Calculated properties

NbAsP, thin film exposing the (100) face, approximately 8 Å thick, indexed in the ordered unit cell, with Sb on the outermost As sites by r2SCAN => vacuum work function 3.9 eV
WMoS4 (space group C2/m), sheet, 3 layers by PBE+D3(BJ) => valence band maximum below the vacuum level 5.2 eV
Ta4NbVC4 (space group C2/m) by PET-OMat-S (machine-learned potential) => heat of formation -0.6 eV/atom
rhombohedral ordered In0.8Al0.2As (space group R3m, No. 160), (11-20) surface plane, film 6.4 angstroms in thickness by PBEsol => valence band maximum below the vacuum level 5.0 eV
orthorhombic ordered Zr0.5Ti0.5FeH (space group Amm2, No. 38), (010) surface plane, film 6.0 angstroms in thickness by r2SCAN (remark: doubtful: it includes the strain energy of another functional's geometry) => surface energy 1.4 J/m^2
cubic Cs2SiF6 (space group Fm-3m, No. 225), (110) surface plane, film 9.4 angstroms in thickness by r2SCAN => EA 0.8 eV
trigonal AlB2P3 (space group P3m1, No. 156), neutral Al vacancy (V_Al), 24-atom simulation cell, with respect to the elemental phases by PET-OMat-S+D3(BJ) (machine-learned potential) => energy of formation 1.2 eV
CuPt-ordered Ga2PAs (space group R3m), (11-20) surface, 8.0 Å film by PBE => surface energy 0.6 J/m^2
monoclinic BaSeS (space group Cc, No. 9), (010) surface plane, film 7.2 angstroms in thickness by PBE+D3(BJ) => calculated Eg (direct) 1.032 eV
rhombohedral InGaS3 (space group R32, No. 155), (10-10) surface plane, film 3.7 angstroms in thickness by HSE06@PBE => EA 4.1 eV
Ta3WO8 (space group C2/m) by PBEsol => atomic volume 11 Å³/atom
LuLa, thin film exposing the (11-20) face, ≈11 Å thick, La → Sc substitution at the outermost La sites by r2SCAN => electronic DOS in a window of about ±0.2 eV centered on the Fermi energy 1.741 states/eV per atom
rhombohedral ordered AlP0.5Sb0.5 (space group R3m, No. 160), (11-20) surface plane, film 8.3 angstroms in thickness by r2SCAN => valence band maximum below the vacuum level 5.4 eV
tetragonal YBa2Cu3O6 (space group P4/mmm, No. 123), (101) surface plane, film 3.7 angstroms in thickness by PW91 => vacuum work function 4.1 eV
trigonal ordered GaSe0.5S0.5 (space group P3m1, No. 156) by HSE06@PBE => calculated Eg (direct) 1.954 eV
rhombohedral ordered Al0.5In1.5O3 (space group R3, No. 146) by LDA => transverse wave speed cT in a polycrystalline solid 3.447 km s⁻¹, Debye temperature (elastic) 512.2 K
monoclinic ordered Hf0.5Zr0.5SSe (space group Cm, No. 8), 2D sheet, 3 ML by HSE06@PBE (remark: doubtful) => valence band maximum below the vacuum level 6.2 eV
coloradoite (HgTe), (110) surface plane, film 11.8 angstroms in thickness by PBEsol => valence band maximum below the vacuum level 5.0 eV [lab value: HgTe (F-43m): ionisation energy 5.5 eV (photoelectric threshold)]
monoclinic HfSSe (space group P2/m, No. 10), 2D sheet, 1-layer by PBE+D3(BJ) => heat of formation -1.4 eV/atom
tetragonal MgPbO2 (space group P4mm, No. 99), 2D sheet, 1-layer by HSE06@PBE => calculated Eg 3.1 eV
zircon-type LaVO4, (100) surface plane, film 11.3 angstroms in thickness by r2SCAN => valence band maximum below the vacuum level 7.3 eV
monoclinic Pb3Se2Te (space group P21/m, No. 11), (010) surface plane, film 6.6 angstroms in thickness by HSE06 => calculated Eg 0.9 eV
monoclinic ordered Ge0.5Si2.5N4 (space group Pm, No. 6), neutral interstitial N (N_i), 28-atom supercell by PBE => max. displacement of host atoms 0.843 Å
monoclinic ordered W0.5Mo0.5S0.5Se1.5 (space group Cm, No. 8) by optB88-vdW => directional harmonic mean hole mass ⟨1/mh*⟩⁻¹ 0.905 m_e